DFT (r2SCAN) gives beta-USi2 (space group P6/mmm) a bulk modulus B<sub>0</sub> of 104 GPa.
DFT (r2SCAN) predicts that La<sub>3</sub>Zn<sub>2</sub> (space group P4/mbm, tetragonal) has a D<sub>calc</sub> of 6.23 g/cm³, an energy relative to the most stable decomposition products of 74 meV per atom, a cohesive energy of 3.15 eV per atom and a DOS(E<sub>F</sub>) of 1.31 per eV per atom.
r2SCAN+rVV10 gives a neutral sulfur vacancy defect in Ba<sub>3</sub>LaS<sub>4</sub> (space group P2/c, monoclinic) (S-rich) a formation energy E<sub>f</sub> of 5.39 eV.
HSEsol gives CuGaTeS (space group Cc) a heat of formation of -0.54 eV per atom.
QSGW predicts that BiOS (space group I4/mmm, tetragonal) has a calculated band gap E<sub>g</sub> of 1.56 eV.
DFT (r2SCAN) predicts that an interstitial cadmium atom in wurtzite aluminum nitride (space group P6<sub>3</sub>mc, hexagonal) has an effective volume of one added cadmium atom of 22.2 Å3 and a net cell magnetic moment change ΔM for one added Cd atom of 0.00 μ_B.
r2SCAN+rVV10 gives Ho<sub>3</sub>CrO<sub>6</sub> (space group R-3, rhombohedral) (remark: 4f moments left out; the magnetic order is undecided) a max. atomic moment of 2.48 μ_B, a net magnetization of 0.00 T and an energy gain of the FM state over the most stable alternative spin configuration of 0.0 meV per magnetic atom.
hybrid DFT (HSE06) predicts that SrAs<sub>2</sub>O<sub>6</sub> (space group P-31m, trigonal) has a calculated band gap E<sub>g</sub> of 5.60 eV.
DFT (r2SCAN) gives SrGeTeO<sub>6</sub>(0001) (space group P312, trigonal) a r2SCAN-calculated energy of nondissociative adsorption of H<sub>2</sub> of -0.16 eV.
r2SCANh predicts that HoBi<sub>3</sub>Si<sub>6</sub>O<sub>18</sub> (space group P3, trigonal) (no spin) (remark: 4f levels left out) has a calculated band gap E<sub>g</sub> of 5.13 eV.
r2SCAN+rVV10 predicts that TlSbP<sub>2</sub>Se<sub>6</sub> (space group P2<sub>1</sub>, monoclinic) has a shear modulus μ of 10 GPa and a Young's modulus of 26 GPa.
hybrid DFT (HSE06) gives PbS (space group Cmcm) a calculated min. direct gap of 1.61 eV and a calculated band gap in the presence of spin-orbit coupling of 1.22 eV. When PbS (phase not stated) is measured, the band gap is 0.41 eV (bulk crystal). When PbS (rocksalt, Fm-3m) is measured, the smallest direct gap is 0.41 eV (300 K, direct).